First-principles data

TiMnCoRh (space group F-43m) by r2SCAN → ħω_p (intraband, unscreened) 3.17 eV, lowest plasmon excitation energy 11.88 eV, αs (opaque sample) 45 %, daylight transmittance of a 10 nm film 11 %, mean imaginary dielectric constant ε₂ due to interband transitions at wavelengths of 800 to 2500 nm 21
YAgS2 (space group Pnma) by r2SCAN → V/N 22.8 A^3/atom
ScPdAuAl (space group F-43m) by r2SCAN → CIE 1976 lightness 75, a* coordinate in CIELAB color space 12, CIE b* 21, chroma in the CIE L*a*b* colour space 24
Co3FeO8 (space group Cc) by r²SCAN+U → iron electric field gradient (Vzz) -1.77 ×10²¹ V/m², quadrupole asymmetry parameter for iron 0.29